First-principles data

[r2SCAN] Bi2 Pd5 Sr1 (space group Immm): ⟨q_Bader⟩(Sr) = 1.43 e, ⟨q_Bader⟩(Pd) = -0.41 e, ⟨q_Bader⟩(Bi) = 0.31 e
[r2SCAN] Ba1 In1 Sn2 Zn1 (space group I-4m2): ⟨q_Bader⟩(Ba) = 1.31 e, ⟨q_Bader⟩(Zn) = -0.11 e, ⟨q_Bader⟩(In) = -0.10 e, ⟨q_Bader⟩(Sn) = -0.55 e
[r2SCAN] Co1 Ru2 V1 (space group P4/mmm): ⟨q_Bader⟩(V) = 1.17 e, ⟨q_Bader⟩(Co) = -0.12 e, ⟨q_Bader⟩(Ru) = -0.52 e
[r2SCAN+U] Fe1 Mg2 O3 (space group Cm): ⟨q_Bader⟩(Mg) = 1.75 e, ⟨q_Bader⟩(Fe) = 1.40 e, ⟨q_Bader⟩(O) = -1.63 e